Calculated properties

r2SCAN gives BeZnTe₂ (space group Pmc2₁) a lowest Γ-point phonon frequency excluding acoustic modes (imaginary reported as negative) of 49.57 cm⁻¹, an isotropic average of the lattice thermal conductivity tensor at room temperature of 16.36 W/mK and an average lattice thermal conductivity of the isotopically pure crystal at room temperature of 17.52 W/mK. PBEsol predicts that Ta5Cu (space group Cmmm) has a lowest Γ-point phonon frequency excluding acoustic modes (imaginary reported as negative) of 80.93 cm⁻¹, an electron-phonon coupling constant λ of 0.921 and an electron mean free path λ (300 K) of 2.435 nm. rVV10 gives TiSnSeTe₃ (space group P3m1) a lowest Γ-point phonon frequency excluding acoustic modes (imaginary reported as negative) of 14.89 cm⁻¹. SevenNet-0 (machine-learned potential) gives hexagonal YSi₂ (+3.6% axial strain in the [11̄00] direction) a lowest Γ-point phonon frequency excluding acoustic modes (imaginary reported as negative) of -44.85 cm⁻¹. LDA predicts that CaIn₂Te₄ (space group I4/m) has a lowest Γ-point phonon frequency excluding acoustic modes (imaginary reported as negative) of -49.94 cm⁻¹. PBEsol predicts that RbCo₂P₂ (space group I4/mmm) (lattice fixed to that of CsCo₂P₂) has a lowest Γ-point phonon frequency excluding acoustic modes (imaginary reported as negative) of 71.86 cm⁻¹. PET-MAD-S 1.6 (machine-learned potential) predicts that Sc2GaP (space group R-3m) has a lowest Γ-point phonon frequency excluding acoustic modes (imaginary reported as negative) of 124.9 cm⁻¹. LDA predicts that cubic CdTe (+1.6% [110] uniaxial strain, lateral dimensions fixed) has a lowest Γ-point phonon frequency excluding acoustic modes (imaginary reported as negative) of 145.8 cm⁻¹. rVV10 predicts that TiPt₂S₂Se₄ (space group C2/m) has a lowest Γ-point phonon frequency excluding acoustic modes (imaginary reported as negative) of -126.3 cm⁻¹. optB88-vdW gives Rb₂SBr₄I₂ (space group C2/m) a lowest Γ-point phonon frequency excluding acoustic modes (imaginary reported as negative) of 18.52 cm⁻¹. PBEsol gives Au2InGaS4 (space group I-4) a lowest Γ-point phonon frequency excluding acoustic modes (imaginary reported as negative) of -25.47 cm⁻¹. LDA gives ordered Si₀.₁₂₅Ge₀.₈₇₅ (space group P4̄m2) a lowest Γ-point phonon frequency excluding acoustic modes (imaginary reported as negative) of 67.73 cm⁻¹.